Computed values

Compound, Space group, System, Method, Remark, Result
Hg3Se2Te, Imm2, -, r2SCAN, -, cell parameter a 4.474 Å; b-axis lattice constant 13.41 Å; unit cell dimension c 6.292 Å; crystal density 7.806 g/cc; average nearest-neighbour interatomic distance 2.705 Å
8H-SiC, P63mc, -, GFN1-xTB (tight binding), -, softest optical mode frequency at q = 0 (negative if unstable) 95.77 cm⁻¹
ordered Mg0.75Zn0.25S0.25Te0.75, "Pmm2, orthorhombic", -, SCAN, -, conduction-band effective mass 0.21 m_e
SrH4O2Br2, "C2/m, monoclinic", -, PBEsol, -, conduction-band effective mass 0.44 m_e
Pb2AlTaO6, "R-3, rhombohedral", -, r2SCAN, -, conduction-band effective mass 0.28 m_e
ordered ZnS0.25Se0.5Te0.25, "Pmm2, orthorhombic", -, PET-OMAD-S (machine-learned potential), -, Voigt–Reuss–Hill shear modulus 27.71 GPa; VRH Young's modulus 72.26 GPa; Poisson's ratio ν_H in the Hill approximation 0.304; longitudinal sound velocity v_l (polycrystalline) 4.325 km s⁻¹; S-wave velocity of the polycrystalline material 2.296 km s⁻¹; elastic-constant Debye temperature T_D 269.1 K
Fe2AlSi, "P4/mmm, tetragonal", -1.2% (100) biaxial strain, MACE-MPA-0 (machine-learned potential), -, softest optical mode frequency at q = 0 (negative if unstable) 200.4 cm⁻¹
Hf2GaSb3, "P-4m2, tetragonal", -, PBEsol, -, formation energy per atom -0.52 eV atom⁻¹
ordered Mg0.5Zn0.5PbBr4, "C2/m, monoclinic", -, B1WC, -, calculated energy band gap 3.57 eV
Rb2TlInBr4, P2/m, -, HSE06, -, calculated minimum direct band gap 3.584 eV
BaPbSO6, "P312, trigonal", -, HISS+SOC, without LO-TO splitting, highest phonon wavenumber at q = 0 (without LO–TO splitting) 792 cm⁻¹
ordered Ca0.5Sr0.5I0.5Cl1.5, "R3m, rhombohedral", -, revTPSS, doubtful: it relaxed to a cell whose proportions differ from the given one's by over 8%, conduction-band effective mass 1.00 m_e